Formula & Space group & Theory & Result & experiment \\
\hline
delafossite CuYO$_2$ & R$\bar{3}$m & r2SCAN & density ρ 5.00 g/cm3; signed distance to the hull of all other phases (positive above) 19 meV atom⁻¹; cohesion energy 6.00 eV per atom & - \\
orthorhombic Bi$_2$Np & Cmmm & r2SCAN & density ρ 11.82 g/cm3; signed distance to the hull of all other phases (positive above) 20 meV atom⁻¹; cohesion energy 3.47 eV per atom; total DOS at the Fermi energy 0.52 per eV per atom & - \\
tetragonal AlBe$_2$CuTe$_4$ & I$\bar{4}$2m & r2SCAN+rVV10 & density ρ 5.20 g/cm3; signed distance to the hull of all other phases (positive above) 17 meV atom⁻¹; cohesion energy 3.62 eV per atom & - \\
LiUTe2 & P-3m1 & r2SCAN+rVV10 & density ρ 7.20 g/cm3; signed distance to the hull of all other phases (positive above) 22 meV atom⁻¹; cohesion energy 4.27 eV per atom; total DOS at the Fermi energy 0.14 per eV per atom & - \\
orthorhombic RhTcNb$_2$As$_2$ & Pmc2$_1$ & r2SCAN & density ρ 9.58 g/cm3; cohesion energy 5.61 eV per atom; total DOS at the Fermi energy 0.288 per eV per atom & - \\
Th2Co2Tl & Pmmn & r2SCAN+rVV10 & density ρ 12.31 g/cm3; cohesion energy 5.20 eV per atom; total DOS at the Fermi energy 0.634 per eV per atom & - \\
cubic VP & Fm$\bar{3}$m & r2SCAN+rVV10 & density ρ 4.69 g/cm3; cohesion energy 4.86 eV per atom & VP (hexagonal, P63/mmc): density = 4.7 g/cm³ \\
orthorhombic CdCl$_2$O$_6$ & Fdd2 & r2SCAN+rVV10 & density ρ 4.02 g/cm3; signed distance to the hull of all other phases (positive above) 220 meV atom⁻¹; cohesion energy 2.64 eV per atom & - \\